compound, symmetry, case, theory, remark, result
CdSnO₃, "P2₁/m, monoclinic", "bismuth substitutional on tin (BiSn), 1/6 substitution", OFR2, "doubtful: the moment doesn't fit the electron count, so bands are partly filled on this k-mesh", cell spin magnetic moment 0.862 μ_B; maximum local spin moment 0.129 μ_B
Sc₆PdSi₂, "P31m, trigonal", -, DFT (PBEsol), doubtful: the cell's symmetry or starting geometry may have kept it from a lower structure, density of states within about 0.4 eV of the Fermi energy 1.313 states/eV per atom
LiYbCu₂P₂ (10-10), "P-3m1, trigonal", 13.6 Å thick film, hybrid DFT (HSE06), -, WF 5.11 eV
Sr₃InGaSn₂, "Imm2, orthorhombic", -, DFT (r2SCAN), -, cell length a 4.545 angstrom; lattice parameter b 4.979 angstrom; unit-cell edge length c 20.16 angstrom; mass per unit volume 4.986 g/cm3; average nearest-neighbor distance 3.027 angstrom; average nearest-neighbor distance around Sr (CN = 7) 3.509 angstrom